Calculated properties

near-interfacial As-centered dangling bond (back-bond atoms: 2 Ga) in Al2O3-covered, As-terminated GaAs(001), distance from interface 1 0.7 Å, within GaAs, upper (001) face ending in As and adjoining Al2O3 | DFT-HSE06 (remark: one site in one model; a metastable level; this method failed its lab check on Si and SiC) | transition level above valence band of GaAs (+1/0): 1.06 eV | transition level above valence band of GaAs (0/-1): 0.67 eV